First-principles data

Q: What does r²SCAN+rVV10 give for SiH4 adsorbed on graphite(0001) (molecular adsorbate, areal density 0.77 nm⁻²)?
A: The shortest nonbonded distance from adsorbate Si to surface C is 3.43 Å and the largest change in Si-H bond length on adsorption is 0.003 Å.